DFT results

Crystal; System; Method; Remark; Lower limit of log_10[R_uptake(Ru(0001))/R_uptake(SiO2)] at 150 °C; Lower limit of log_10[R_uptake(Ru(0001))/R_uptake(SiO2)] at 250 °C; Lower limit of log_10[R_uptake(Ru(0001))/R_uptake(SiO2)] at 350 °C; Upper bound on log10 of the uptake-rate ratio, Ru(0001) to SiO2, at 150 °C; Upper bound on log10 of the uptake-rate ratio, Ru(0001) to SiO2, at 250 °C; Upper bound on log10 of the uptake-rate ratio, Ru(0001) to SiO2, at 350 °C
clean Ru(0001) compared with amorphous SiO2 with an OH density of 4.1 nm⁻²; "initial uptake of RuO4 after the inhibitor butanal (100 Pa; a full layer wherever it stays), precursor partial pressure 10 Pa"; transition-state theory on optB88-vdW//r2SCAN+rVV10 (no better than guessing on published processes); "r2SCAN+rVV10 missed its lab check on sticking probabilities; first steps on ideal surfaces, not a film's selectivity; one patch of a glass that a learned potential made; the limits are for a further step that takes 1 s or no time; the slab has a lower form; this approach missed its lab check on selectivity"; 10.1; 8.8; 7.4; 22.2; 20.9; 19.5